Computed values

| Crystal | System | Functional | Remark | Result |
|---|---|---|---|---|
| ZnCl2/PtS2 bilayer with CdI2-type ZnCl2 over PtS2, antiparallel, in AbC AcB stacking | sites lettered from the bottom, anions in capitals, strained to a common lattice | optB86b-vdW | not checked against measurements | interlayer separation measured between the facing planes of atoms 3.032 Å; out-of-plane potential difference (top minus bottom, in vacuum) 204.8 mV; interlayer shear mode of rigid layers 17.6 1/cm; ω_LBM (rigid layers) 32.0 1/cm |
| ZrS2-supported HfSSe layer (Se-Hf-S upward) in AbC AcB registry | sites lettered from the bottom, anions in capitals, strained to a common lattice | LDA | not checked against measurements | interlayer separation measured between the facing planes of atoms 2.903 Å; out-of-plane potential difference (top minus bottom, in vacuum) 165.5 mV; interlayer shear mode of rigid layers 15.7 1/cm; ω_LBM (rigid layers) 37.8 1/cm |
| bilayer of MoSiGeN4 (N-Si-N-Mo-N-Ge-N from the bottom) on MoSiGeN4 (N-Ge-N-Mo-N-Si-N from the bottom) in AbBcBbA BcCaCcB stacking | sites lettered from the bottom, anions in capitals | rev-vdW-DF2 | not checked against measurements | interlayer separation measured between the facing planes of atoms 2.989 Å; out-of-plane potential difference (top minus bottom, in vacuum) 164.6 mV; interlayer shear mode of rigid layers 16.9 1/cm; ω_LBM (rigid layers) 29.6 1/cm; average electrostatic potential at the top-layer atoms relative to the bottom-layer atoms 161.3 mV |
| bilayer of GaSe-type Ga2SSe (Se-Ga-Ga-S from the bottom) on SnS2 in AbC AbbA stacking | sites lettered from the bottom, anions in capitals, strained to a common lattice | LDA | not checked against measurements | interlayer separation measured between the facing planes of atoms 2.928 Å; out-of-plane potential difference (top minus bottom, in vacuum) -101.7 mV; interlayer shear mode of rigid layers 19.0 1/cm; ω_LBM (rigid layers) 29.5 1/cm |
| parallel bilayer of Bi2Te3 in AbCaB CaBcA stacking | sites lettered from the bottom, anions in capitals | r²SCAN+rVV10 | - | interlayer separation measured between the facing planes of atoms 2.987 Å; interlayer shear mode of rigid layers 12.2 1/cm; ω_LBM (rigid layers) 16.1 1/cm |
| a parallel bilayer of GaS in AbbA BccB stacking | at +4% biaxial strain, sites lettered from the bottom, anions in capitals | LDA | not checked against measurements | interlayer separation measured between the facing planes of atoms 2.930 Å; out-of-plane potential difference (top minus bottom, in vacuum) -5.4 mV; interlayer shear mode of rigid layers 19.2 1/cm; ω_LBM (rigid layers) 31.5 1/cm; average electrostatic potential at the top-layer atoms relative to the bottom-layer atoms -7.6 mV |
| bilayer of GaSe-type GaInS2 (S-Ga-In-S from the bottom) on SnSe2 in AbC AbbA stacking | sites lettered from the bottom, anions in capitals, strained to a common lattice | rev-vdW-DF2 | not checked against measurements; sensitive to the choice of valence shells | interlayer separation measured between the facing planes of atoms 3.019 Å |